Simulation summary

La₃TeO₉B (P6₃, hexagonal); r²SCAN; bulk over shear modulus 2.34; longitudinal sound speed 5.46 km/s; transverse sound speed 2.85 km/s; mean sound speed 3.19 km/s; Debye temperature 394 K; minimum lattice thermal conductivity 1.1 W/(m K)
CoNiLiF₆ (P4₂nm, tetragonal); r²SCAN+U; bulk over shear modulus 2.14; longitudinal sound speed 5.97 km/s; transverse sound speed 3.20 km/s; mean sound speed 3.58 km/s; Debye temperature 484 K; minimum lattice thermal conductivity 1.4 W/(m K)
BaPtF6 (R-3m); r²SCAN; bulk over shear modulus 2.31; longitudinal sound speed 3.79 km/s; transverse sound speed 1.99 km/s; mean sound speed 2.22 km/s; Debye temperature 270 K; minimum lattice thermal conductivity 0.72 W/(m K)
antifluorite dipotassium sulfide; r²SCAN+rVV10; bulk over shear modulus 2.17; longitudinal sound speed 4.32 km/s; transverse sound speed 2.31 km/s; mean sound speed 2.58 km/s; Debye temperature 239 K; minimum lattice thermal conductivity 0.48 W/(m K)